First-principles data

ωB97M-V//PBE0-D3(BJ) gives the gas-phase reaction LaEt3 → LaHEt2 + C2H4 (remark: not checked against measurements) a reaction enthalpy change, ΔH_rxn (298 K) of 117.4 kJ/mol, a ΔGr at 298 K and 1 bar of 70 kJ/mol, a ΔGr at 500 K and 1 bar of 36 kJ/mol and a ΔGr at 700 K and 1 bar of 1 kJ/mol. CCSD(T)//PBE0-D3(BJ) predicts that the gas-phase reaction Al(N(CH3)2)2(dmap) → Al(N(CH3)2)2 + dmap (dmap: 1-dimethylamino-2-propoxide) (remark: not checked against measurements) has a molar enthalpy of reaction at 298 K of 580.8 kJ/mol. rev-vdW-DF2//PBE0-D3(BJ) predicts that the gas-phase reaction TaF3 → TaF2 + F (remark: a ground state's spin is unsure) has a molar enthalpy of reaction at 298 K of 664.0 kJ/mol. r2SCAN-D4//PBE0-D3(BJ) gives the gas-phase reaction Mo(acac)3 → Mo(acac)2 + acac (acac: acetylacetonate) (remark: not checked against measurements) a molar enthalpy of reaction at 298 K of 404.0 kJ/mol. ωB97M-V//PBE0-D3(BJ) gives the gas-phase reaction Ta(NtBu)(NEt2)3 → Ta(NtBu)(NHEt)(NEt2)2 + C2H4 (remark: not checked against measurements) a reaction enthalpy change, ΔH_rxn (298 K) of 78.0 kJ/mol, a ΔGr at 298 K and 1 bar of 24 kJ/mol, a ΔGr at 500 K and 1 bar of -14 kJ/mol and a ΔGr at 700 K and 1 bar of -51 kJ/mol. PBE0-D3(BJ) predicts that the gas-phase reaction Ti(NEtMe)4 + NH3 → Ti(NH2)(NEtMe)3 + HNEtMe (remark: not checked against measurements) has a reaction enthalpy change, ΔH_rxn (298 K) of 10.9 kJ/mol and an entropy of reaction at 298 K and 1 bar of 40 J/(mol K). CCSD(T)//PBE0-D3(BJ) gives the gas-phase reaction GeH3(NiPr2) → GeH4 + iPrN=CMe2 (remark: not checked against measurements) a reaction enthalpy change, ΔH_rxn (298 K) of 57.2 kJ/mol. ωB97M-V//PBE0-D3(BJ) gives the gas-phase reaction GeEtCl3 → GeHCl3 + C2H4 (remark: not checked against measurements) a reaction enthalpy change, ΔH_rxn (298 K) of 143.1 kJ/mol, a ΔGr at 298 K and 1 bar of 100 kJ/mol, a ΔGr at 500 K and 1 bar of 69 kJ/mol and a ΔGr at 700 K and 1 bar of 38 kJ/mol. CCSD(T)//PBE0-D3(BJ) gives the gas-phase reaction ZnCl2 + HF → ZnFCl + HCl (remark: not checked against measurements) a reaction enthalpy change, ΔH_rxn (298 K) of 59.9 kJ/mol. r2SCAN-D4//PBE0-D3(BJ) predicts that the gas-phase reaction SiH(NMe2)3 + HF → SiF(NMe2)3 + H2 has a reaction enthalpy change, ΔH_rxn (298 K) of -161.3 kJ/mol. ωB97M-V//PBE0-D3(BJ) gives the gas-phase reaction Ga(iPr)3 + NH3 → Ga(iPr)2(NH2) + C3H8 (remark: not checked against measurements) a reaction enthalpy change, ΔH_rxn (298 K) of -74.4 kJ/mol, a ΔGr at 298 K and 1 bar of -83 kJ/mol, a ΔGr at 500 K and 1 bar of -91 kJ/mol and a ΔGr at 700 K and 1 bar of -99 kJ/mol. ωB97M-V//ωB97X-D3(BJ) predicts that the gas-phase reaction Hf(CH3)2Cp2 + Si(OH)(OSiH3)3 → Hf(CH3)Cp2(OH) + Si(CH3)(OSiH3)3 (second reactant: a molecular model of a lone silanol; surface modeled: silica) (remark: not checked against measurements) has an enthalpy change from reactants to products at 298 K of -51.9 kJ/mol, a ΔrG(100 °C, 1 bar) of -45.5 kJ/mol, a ΔrG(200 °C, 1 bar) of -44.3 kJ/mol, a ΔrG(300 °C, 1 bar) of -43.2 kJ/mol and a ΔrG(400 °C, 1 bar) of -42.2 kJ/mol. RPBE//PBE0-D3(BJ) gives the gas-phase reaction MoOI2 → MoOI + I (remark: not checked against measurements) a molar enthalpy of reaction at 298 K of 285.7 kJ/mol. RPBE//PBE0-D3(BJ) gives the gas-phase reaction CH3N(CH3)CH2CH2NCH2 → CH3N(CH3)CH2CH2 + CH2N (remark: not checked against measurements) a molar enthalpy of reaction at 298 K of 258.6 kJ/mol. CCSD(T)//PBE0-D3(BJ) gives the gas-phase reaction cyclo[C(CH3)(SiCl3)CHCHCHCH] → cyclo[C(CH2)CHCHCHCH] + SiHCl3 (remark: not checked against measurements) a molar enthalpy of reaction at 298 K of 129.6 kJ/mol. ωB97M-V//ωB97X-D3(BJ) predicts that the gas-phase protolysis Ru(EtCp)(dmpd) + HI → Ru(EtCp)I + Hdmpd (Hdmpd: 2,4-dimethyl-1,3-pentadiene, dmpd: 2,4-dimethylpentadienyl) (remark: this method missed its lab check on transition metals' reaction enthalpies) has an enthalpy change from reactants to products at 298 K of 88.3 kJ/mol, a ΔrG(100 °C, 1 bar) of 53.1 kJ/mol, a ΔrG(200 °C, 1 bar) of 44.4 kJ/mol, a ΔrG(300 °C, 1 bar) of 36.0 kJ/mol and a ΔrG(400 °C, 1 bar) of 27.9 kJ/mol.